Simulation summary

Cu₂PbO₂ in I4₁/amd; MACE-MPA-0 (machine-learned potential); maximum phonon frequency at Γ (simulation cell) 574.0 1/cm
Pt3RhNi2Al6 in I4mm; r²SCAN+rVV10; average DOS within approximately ±0.4 eV of the Fermi level 0.364 states/eV per atom
AuNaSe₂(100) slab in P2₁/c, t_film = 13.6 Å; HSE12s+SOC; calculated E_g^dir 1.528 eV
Al₄Co₂TaTi in P4mm; PET-OMat-S (machine-learned potential); G_H 73.54 GPa; E_VRH 184.7 GPa; c11 207.3 GPa; c12 104.2 GPa; c13 78.74 GPa; c33 198.5 GPa
Ir₃Ca₅S₆O₆ in P-62m; r2SCAN meta-GGA; V/N 17.3 Å^3/atom
AgLaMg₂ in F-43m, substitutional Au on the Mg site (next to 4 Ag and 4 Mg), 1 out of 16; HSE06 hybrid DFT; average DOS within approximately ±0.4 eV of the Fermi level 0.501 states/eV per atom
tetragonal copper cadmium germanium selenide, substitutional As on the Ge site, 1 out of 5; r²SCAN+rVV10; total magnetic moment per cell 0.926 Bohr magnetons; highest spin magnetic moment among all atomic sites 0.096 Bohr magnetons
Pb₂K₂Ge₂O₇(10-10) slab in P-3, t_film = 10.0 Å; r²SCAN+rVV10; surface energy σ 0.79 J m-2